{"compound": "tetragonal CaTiN2", "space_group": "#129", "method": "r²SCAN", "enthalpy of formation [eV atom⁻¹]": -1.6}
{"compound": "Mn2GaN", "space_group": "P63/mmc", "method": "r²SCAN", "net spin moment [μ_B/atom]": 0.0}
{"compound": "monoclinic Y4BiPSe2", "space_group": "#10", "method": "r2SCAN+rVV10", "CIELAB lightness L*": 58, "a*": 0.00, "CIE b*": -5, "C*ab": 5}
{"compound": "orthorhombic HfNbGe", "space_group": "#62", "method": "r²SCAN", "hafnium electric field gradient (Vzz) [×10²¹ V/m²]": 4.39, "asymmetry parameter η of the Hf EFG tensor": 0.39, "Hf quadrupolar coupling constant CQ (absolute value) [MHz]": 358, "position of the highest-frequency peak in the hafnium NQR spectrum [MHz]": 75.5, "niobium electric field gradient (Vzz) [×10²¹ V/m²]": -2.47, "asymmetry parameter η of the Nb EFG tensor": 0.06}
{"compound": "orthorhombic Cu2ZrF8", "space_group": "#23", "method": "r²SCAN", "stiffness coefficient c11 [GPa]": 22.3, "stiffness coefficient c12 [GPa]": 19.4, "stiffness coefficient c13 [GPa]": 45.6, "stiffness coefficient c22 [GPa]": 75.1, "stiffness coefficient c23 [GPa]": 52.2, "stiffness coefficient c33 [GPa]": 199}
{"compound": "monoclinic La3CoPt", "space_group": "#14", "method": "r²SCAN", "enthalpy of formation [eV atom⁻¹]": -0.5}
{"compound": "RaPH", "space_group": "R3m", "method": "r2SCAN+rVV10", "P–H nearest-neighbor distance [angstrom]": 1.44, "Ra–H nearest-neighbor distance [angstrom]": 2.94}
{"compound": "orthorhombic Ta3Pd2Pt2", "space_group": "#65", "method": "r²SCAN", "atomic volume [Å^3/atom]": 16}
{"compound": "NaCr(CO3)2", "space_group": "R-3", "method": "r2SCAN+U", "Curie temp. [K]": 15, "T_ord (mean field) [K]": 29, "Weiss constant θ [K]": 29, "bandwidth of the spin-wave dispersion [meV]": 7.6, "spin-wave stiffness coefficient [meV Å²]": 5.7, "micromagnetic exchange constant [pJ/m]": 0.07}
{"compound": "tetragonal YNbAsO", "space_group": "#129", "method": "r²SCAN", "enthalpy of formation [eV atom⁻¹]": -2.1}
{"compound": "Sc4FeCu", "space_group": "P4/mmm", "method": "r²SCAN", "electron occupation of the 3d subshell per scandium atom": 1.9, "normalized first moment of the occupied Sc 3d projected density of states about EF [eV]": -1.32, "electron occupation of the 3d subshell per iron atom": 6.8, "normalized first moment of the occupied Fe 3d projected density of states about EF [eV]": -1.94, "electron occupation of the 3d subshell per copper atom": 9.7, "normalized first moment of the occupied Cu 3d projected density of states about EF [eV]": -3.49}
{"compound": "orthorhombic Ca2AgIn", "space_group": "#51", "method": "r²SCAN", "enthalpy of formation [eV atom⁻¹]": -0.4}